First-principles data

Task: estimate the r2SCAN meta-GGA result for Au1 Ni1 Sn6 [#12].
Answer: length of lattice vector a 13.27 Å, lattice parameter b 9.286 Å, c lattice constant 9.414 Å, mass density 7.779 g/cm3, mean nearest-neighbour distance 2.580 Å and angle between the a and c axes of the conventional cell 134.6 degrees

Q: What does DFT (PBEsol) give for As1 Li3 S1 Se3 [#8]?
A: The hole effective mass m_h* harmonically averaged over directions is 0.968 m_e.

Q: What does RS-DDH give for tialite (Al2TiO5)?
A: The calculated largest energy gap near the Fermi level is 5.702 eV and the calculated E_LUMO − E_HOMO is 5.702 eV.

Q: What does r2SCAN meta-GGA give for the (110) surface of TiFe2Si [Fm-3m] (4.0 Å film) (remark: doubtful)?
A: The largest atomic spin magnetic moment is 1.957 μB.

Task: estimate the HISS result for Al1 Na1 Se2 [#140].
Answer: calculated energy gap 3.7 eV

Q: What does PET-OMat-S (machine-learned potential) give for Co3 Pt2 Rh1 [#164]?
A: The bulk elastic modulus is 174 GPa.

Task: estimate the DFT (PBEsol) result for a neutral O vacancy (site 3 of 4) in MgCrP2O7 [C2] (33-atom cell) (remark: doubtful).
Answer: calculated largest energy gap near the Fermi level 0.765 eV

Task: estimate the HSE06 hybrid DFT result for a Nb-on-Rh substitution (NbRh) in Rh3 W1 [#194] (1 in 18).
Answer: near-Fermi-level density of states (DOS, window half-width ≈ 0.4 eV) 0.525 states/eV per atom

Q: What does TM give for an Ag-on-Al substitution (AgAl) in A15 Nb3Al (1 in 8)?
A: The near-Fermi-level density of states (DOS, window half-width ≈ 0.4 eV) is 1.225 states/eV per atom.

Task: estimate the r2SCAN meta-GGA result for Ca1 P2 Sr1 Zn1 [#36].
Answer: hole effective mass m_h* harmonically averaged over directions 0.379 m_e

Task: estimate the DFT (PBEsol) result for a (100) film of TiPdNiAu (about 8 Å thick, with Cu for the outermost Au).
Answer: near-Fermi-level density of states (DOS, window half-width ≈ 0.2 eV) 0.841 states/eV per atom, spin polarization near E_F 9.86 % and largest atomic spin magnetic moment 0.341 μB

Task: estimate the HSE06 hybrid DFT result for a neutral Ge-on-Si antisite (next to 3 Ge and 1 Si) in Ge7Si3C4 [Cm] (42-atom cell).
Answer: near-Fermi-level density of states (DOS, window half-width ≈ 0.4 eV) 0.113 states/eV per atom

Task: estimate the r2SCAN meta-GGA result for an I3 Rb1 Zn1(001) slab [#12] (11.7 Å film).
Answer: E_vac − E_CBM 2.2 eV

Q: What does HSE06 hybrid DFT give for a Bi1 Fr1 Zn1(11-20) slab [#187] (4.7 Å film)?
A: The E_vac − E_CBM is 2.0 eV.

Q: What does HSE06 hybrid DFT give for a Co1 Pd3(100) slab [#139] (7.6 Å film) (remark: doubtful: it includes the strain energy of another functional's geometry)?
A: The specific surface energy is 1.3 J/m².

Q: What does r2SCAN meta-GGA give for a neutral Cu vacancy defect (VCu) in Al1 Co1 Cu1 [#156] (27-atom cell)?
A: The average nearest-neighbor outward relaxation at the defect site is -0.014 Å and the largest displacement of a host atom is 0.031 Å.

Task: estimate the r2SCAN meta-GGA result for a neutral vanadium-on-Mn antisite (next to 6 Mn and 8 V) in Mn3 Ta1 V2 [#123] (24-atom cell, from the pure elements).
Answer: defect formation enthalpy ΔH_f 0.2 eV

Q: What does HSE06 hybrid DFT give for the (100) surface of FrLiHgSe2 [I-4m2] (4.4 Å film)?
A: The E_vac − E_CBM is 2.8 eV.

Q: What does DFT (PBEsol) give for Ca substituting for La in La4Si3 [I-43d] (6.25% Ca) (remark: doubtful)?
A: The near-Fermi-level density of states (DOS, window half-width ≈ 0.4 eV) is 0.707 states/eV per atom.

Task: estimate the TPSSh result for Au1 S4 Sc1 Sn1 [#74].
Answer: volume per atom 22 Å^3/atom

Task: estimate the DFT-LDA result for an As2 K2 Pt1(100) slab [#63] (6.3 Å film).
Answer: IP 1.4 eV

Task: estimate the r2SCAN meta-GGA result for ZnIn2Se2S2 [Cmm2].
Answer: speed of sound (longitudinal, polycrystalline) 3.925 km/s, speed of sound (shear waves, polycrystal) 2.177 km/s and Debye temperature from elastic wave velocities 245.0 K

Task: estimate the WC result for an As1 Cu1 Zn1(0001) slab [#164] (21.6 Å film) (remark: doubtful: it includes the strain energy of another functional's geometry).
Answer: specific surface energy 0.6 J/m²

Q: What does r2SCAN meta-GGA give for an In-on-Pd substitution (InPd) in Ca1 Pd2 Zn2 [#127] (1 in 12)?
A: The length of lattice vector a is 7.537 Å, the c lattice constant is 2.980 Å, the ⟨d_NN⟩ (dopant site, 12-fold coordination) is 2.957 Å and the volume change per atom is 2.079 %.